Task: estimate the r2SCAN+U result for usovite-type Ba2CaMnFe2F14.
Answer: Ca NQCC (absolute value) 3.03 MHz, position of the highest-frequency peak in the calcium NQR spectrum 0.584 MHz, main component Vzz of the EFG tensor at Mn -5.27 ×10²¹ V/m², manganese electric field gradient (EFG) asymmetry parameter 0.72, Mn NQCC (absolute value) 42.1 MHz and position of the highest-frequency peak in the manganese NQR spectrum 11.7 MHz

Q: What does r2SCAN+rVV10 give for Fr2AgCl4 [P4/mmm]?
A: The Cl NQCC (absolute value) is 29.7 MHz and the position of the highest-frequency peak in the chlorine NQR spectrum is 14.9 MHz.

Q: What does r2SCAN give for SrZrTaIr2 [I-4m2]?
A: The Zr NQCC (absolute value) is 54.6 MHz, the position of the highest-frequency peak in the zirconium NQR spectrum is 16.4 MHz, the main component Vzz of the EFG tensor at Ta is 22.4 ×10²¹ V/m², the tantalum electric field gradient (EFG) asymmetry parameter is 0.00, the Ta NQCC (absolute value) is 1720 MHz and the position of the highest-frequency peak in the tantalum NQR spectrum is 369 MHz.

Q: What does r2SCAN give for La2Rh4GaSi3 [P-4m2]?
A: The Ga NQCC (absolute value) is 9.70 MHz and the position of the highest-frequency peak in the gallium NQR spectrum is 4.85 MHz.

Task: estimate the r2SCAN result for orthorhombic Ga2GeSe4 [Cccm, No. 66].
Answer: Ge NQCC (absolute value) 9.36 MHz and position of the highest-frequency peak in the germanium NQR spectrum 1.51 MHz

Q: What does r2SCAN give for tetragonal CoPd4Cu [P4/mmm, No. 123]?
A: The Cu NQCC (absolute value) is 4.77 MHz and the position of the highest-frequency peak in the copper NQR spectrum is 2.38 MHz.

Q: What does r2SCAN+rVV10 give for monoclinic C32H20Cl4Cu2N2O8 [C2/m, No. 12]?
A: The Cu NQCC (absolute value) is 95.1 MHz and the position of the highest-frequency peak in the copper NQR spectrum is 47.6 MHz.

Q: What does r2SCAN give for tetragonal Na5NiO2S [P4/mmm, No. 123]?
A: The O NQCC (absolute value) is 2.56 MHz, the position of the highest-frequency peak in the oxygen NQR spectrum is 0.762 MHz, the main component Vzz of the EFG tensor at S is -0.38 ×10²¹ V/m², the sulfur electric field gradient (EFG) asymmetry parameter is 0.54, the S NQCC (absolute value) is 0.633 MHz and the position of the highest-frequency peak in the sulfur NQR spectrum is 0.332 MHz.

Q: What does r2SCAN give for monoclinic LiTaSiO5 [C2/c, No. 15]?
A: The Ta NQCC (absolute value) is 937 MHz, the position of the highest-frequency peak in the tantalum NQR spectrum is 192 MHz, the main component Vzz of the EFG tensor at Si is -0.95 ×10²¹ V/m² and the silicon electric field gradient (EFG) asymmetry parameter is 0.60.

Task: estimate the r2SCAN result for orthorhombic K2LiAlP2 [Ibam, No. 72].
Answer: Li NQCC (absolute value) 0.121 MHz, position of the highest-frequency peak in the lithium NQR spectrum 0.060 MHz, main component Vzz of the EFG tensor at Al 0.185 ×10²¹ V/m², aluminum electric field gradient (EFG) asymmetry parameter 0.60, Al NQCC (absolute value) 0.657 MHz and position of the highest-frequency peak in the aluminum NQR spectrum 0.186 MHz

Task: estimate the r2SCAN result for cubic Hf3Ni3Bi4 [I-43d, No. 220].
Answer: Ni NQCC (absolute value) 6.31 MHz, position of the highest-frequency peak in the nickel NQR spectrum 3.15 MHz, main component Vzz of the EFG tensor at Bi -20.1 ×10²¹ V/m², bismuth electric field gradient (EFG) asymmetry parameter 0.00, Bi NQCC (absolute value) 205 MHz and position of the highest-frequency peak in the bismuth NQR spectrum 34.2 MHz

Q: What does r2SCAN give for monoclinic BaCuMgF7 [P21/c, No. 14]?
A: The Cu NQCC (absolute value) is 10.9 MHz, the position of the highest-frequency peak in the copper NQR spectrum is 5.46 MHz, the main component Vzz of the EFG tensor at Mg is -1.35 ×10²¹ V/m², the magnesium electric field gradient (EFG) asymmetry parameter is 0.09, the Mg NQCC (absolute value) is 6.48 MHz and the position of the highest-frequency peak in the magnesium NQR spectrum is 1.94 MHz.

Task: estimate the r2SCAN result for orthorhombic HfMn2Al10 [Cmcm, No. 63].
Answer: Mn NQCC (absolute value) 11.8 MHz and position of the highest-frequency peak in the manganese NQR spectrum 3.39 MHz

Q: What does r2SCAN give for Sr5Ge2Sb [I4/mcm]?
A: The Sb NQCC (absolute value) is 62.5 MHz and the position of the highest-frequency peak in the antimony NQR spectrum is 18.7 MHz.

Task: estimate the r2SCAN result for tetragonal Sr2MgRh4Sb3 [P-4m2, No. 115].
Answer: Mg NQCC (absolute value) 2.63 MHz and position of the highest-frequency peak in the magnesium NQR spectrum 0.790 MHz

Task: estimate the r2SCAN result for trigonal BaTi(PO4)2 [P-3m1, No. 164].
Answer: Ti NQCC (absolute value) 1.23 MHz, position of the highest-frequency peak in the titanium NQR spectrum 0.264 MHz, main component Vzz of the EFG tensor at P -3.21 ×10²¹ V/m² and phosphorus electric field gradient (EFG) asymmetry parameter 0.00